C$_6$H$_4$Br$_2$O$_2$Te [Pc, no. 7], with the lattice vectors of C$_6$H$_4$Br$_2$O$_2$Se; HSE06+D3; average nearest-neighbor distance 1.363 angstrom; average of the 2 shortest interatomic distances from the Te site 2.054 angstrom
intermetallic CeLi$_2$In [P4/mmm, no. 123], shear strain of +1.5% between the [001] and [100] directions; r2SCAN; average nearest-neighbor distance 2.905 angstrom; shortest In–neighbor distance in the first coordination shell 2.864 angstrom; longest center-to-vertex distance in the In coordination polyhedron 3.029 angstrom
In$_4$S$_5$Sc$_2$Te$_3$ [Pm, no. 6], shear strain of +1.5% between the [100] and [010] directions; r²SCAN+D3(BJ); average nearest-neighbor distance 2.570 angstrom; shortest Sc–neighbor distance in the first coordination shell 2.501 angstrom; longest center-to-vertex distance in the Sc coordination polyhedron 2.997 angstrom
Nb$_5$AlC$_2$ (niobium aluminum carbide) [P$\bar{6}$m2, no. 187], with the lattice vectors of Zr$_5$AlC$_2$; r2SCAN; average nearest-neighbor distance 2.498 angstrom; first-shell ⟨d⟩ at the Nb site 2.797 angstrom
LaY2RhPd2Al3 [Amm2], +3% uniaxial strain along [001], other dimensions held; r2SCAN; average nearest-neighbor distance 2.769 angstrom; shortest La–neighbor distance in the first coordination shell 3.015 angstrom; longest center-to-vertex distance in the La coordination polyhedron 3.430 angstrom
intermetallic LaCo [P6$_3$/mmc, no. 194], +1% biaxial strain parallel to (0001), zero out-of-plane strain; PBEsol; average nearest-neighbor distance 2.616 angstrom; shortest Co–neighbor distance in the first coordination shell 2.282 angstrom; longest center-to-vertex distance in the Co coordination polyhedron 2.282 angstrom
Au$_6$Ge$_5$ (gold germanide) [C2/m, no. 12], with the lattice vectors of Au$_6$Sn$_5$; PBEsol; average nearest-neighbor distance 2.696 angstrom; first-shell ⟨d⟩ at the Ge site 2.954 angstrom
C$_3$Ga$_5$N [P6$_3$mc, no. 186], with the lattice vectors of Al$_5$C$_3$N; r2SCAN; average nearest-neighbor distance 1.921 angstrom
Cd$_2$Zr$_3$O$_8$ (cadmium zirconium oxide) [C2/m, no. 12], +1.5% biaxial strain parallel to (010), zero out-of-plane strain; HSE06; average nearest-neighbor distance 2.111 angstrom; shortest O–neighbor distance in the first coordination shell 2.056 angstrom; longest center-to-vertex distance in the O coordination polyhedron 2.420 angstrom
AsHSrZn [R$\bar{3}$m, no. 166], with the lattice vectors of CaZnAsH; r2SCAN; average nearest-neighbor distance 2.147 angstrom; average of the 6 shortest interatomic distances from the Sr site 2.741 angstrom
La2CuIrAs2O2 [P-4m2], -4.5% biaxial strain in the (001) plane, other dimensions held; r2SCAN; average nearest-neighbor distance 2.372 angstrom; shortest Ir–neighbor distance in the first coordination shell 2.411 angstrom; longest center-to-vertex distance in the Ir coordination polyhedron 2.411 angstrom
Mo$_4$Se$_8$Te$_2$Ti [P3m1, no. 156], with the lattice vectors of Hf$_4$TiSe$_8$Te$_2$; r²SCAN+rVV10; average nearest-neighbor distance 2.634 angstrom; average of the 6 shortest interatomic distances from the Mo site 2.659 angstrom
Au$_2$HgS$_2$Se$_2$Si [Fmm2, no. 42], with the lattice vectors of Ag$_2$HgSiS$_2$Se$_2$; r2SCAN; average nearest-neighbor distance 2.323 angstrom; average of the 4 shortest interatomic distances from the Au site 2.581 angstrom
GaSeTeTl [P$\bar{6}$m2, no. 187], -4.5% biaxial strain parallel to (0001), zero out-of-plane strain; r²SCAN+D3(BJ); average nearest-neighbor distance 2.644 angstrom; shortest Ga–neighbor distance in the first coordination shell 2.415 angstrom; longest center-to-vertex distance in the Ga coordination polyhedron 2.491 angstrom
intermetallic IrCo$_2$AgAl$_4$ [R$\bar{3}$m, no. 166], with the lattice vectors of IrCo$_2$NiAl$_4$; r2SCAN; average nearest-neighbor distance 2.460 angstrom; average of the 8 shortest interatomic distances from the Ag site 2.531 angstrom
intermetallic Zr$_8$V [I4/mmm, no. 139], +3% biaxial strain parallel to (001), zero out-of-plane strain; r2SCAN; average nearest-neighbor distance 3.028 angstrom; shortest Zr–neighbor distance in the first coordination shell 2.937 angstrom; longest center-to-vertex distance in the Zr coordination polyhedron 3.554 angstrom